Simulation summary

DD-r2SCANH predicts that ordered Sr0.75Ca0.25S (P4/mmm, tetragonal) has a calculated widest DOS gap near the Fermi level EF of 4.276 eV and a calculated energy of the lowest unoccupied state relative to the highest occupied state of 4.276 eV.

DD-PBE0+SOC predicts that ZnAl2GeN4 (I-42m, tetragonal) has a calculated widest DOS gap near the Fermi level EF of 4.571 eV and a calculated energy of the lowest unoccupied state relative to the highest occupied state of 4.571 eV.

HSE06 gives a neutral Li interstitial (Li_i) in K5AuI4 (I4/mmm, tetragonal) (periodic cell with 30 atoms) a calculated widest DOS gap near the Fermi level EF of 3.166 eV and a calculated energy of the lowest unoccupied state relative to the highest occupied state of 0.000 eV.

PBEsol predicts that Ge substituting for Al in Al4P3As (I-42m) (1 in 16) has a calculated widest DOS gap near the Fermi level EF of 1.170 eV and a calculated energy of the lowest unoccupied state relative to the highest occupied state of 0.000 eV.

HSE06 predicts that a neutral Ga interstitial in In4Ga2AlAs7 (Cm) (42-atom cell) has a calculated widest DOS gap near the Fermi level EF of 0.689 eV and a calculated energy of the lowest unoccupied state relative to the highest occupied state of 0.000 eV.

optB88-vdW predicts that t-zirconium oxide has a calculated widest DOS gap near the Fermi level EF of 4.133 eV and a calculated energy of the lowest unoccupied state relative to the highest occupied state of 4.133 eV. Experiment gives it a band gap of 5.8 eV (tetragonal).

evGW@r2SCAN gives Sb6S2Se4Te3 (P1, triclinic) a calculated widest DOS gap near the Fermi level EF of 0.326 eV and a calculated energy of the lowest unoccupied state relative to the highest occupied state of 0.326 eV.

HISS gives a neutral U-on-Ba antisite in Ba2UZnO6 (Fm-3m) (40-atom cell) (remark: doubtful) a calculated widest DOS gap near the Fermi level EF of 3.264 eV.

AM05 predicts that substitutional Ge on the Bi site (Ge_Bi) in Bi6O8S (R-3, rhombohedral) (with 16.7% germanium) has a calculated widest DOS gap near the Fermi level EF of 1.954 eV and a calculated energy of the lowest unoccupied state relative to the highest occupied state of 0.000 eV.

HSE06+D3(BJ) gives TaCl4 (C2/m) a calculated widest DOS gap near the Fermi level EF of 2.123 eV and a calculated energy of the lowest unoccupied state relative to the highest occupied state of 2.123 eV.

HSE06 gives substitutional Te on the Se site (Te_Se) (next to 1 Cd and 3 Hg) in Cd2HgSSe2 (P3m1, trigonal) (1 of 8 replaced) a calculated widest DOS gap near the Fermi level EF of 0.750 eV and a calculated energy of the lowest unoccupied state relative to the highest occupied state of 0.750 eV.

HSE06 gives substitutional Ga on the Ag site (Ga_Ag) in monoclinic disilver carbonate (1 of 12 replaced) a calculated widest DOS gap near the Fermi level EF of 2.192 eV and a calculated energy of the lowest unoccupied state relative to the highest occupied state of 2.192 eV. Experiment gives undoped Ag2CO3 (monoclinic, P21/m) a band gap of 2.5 eV.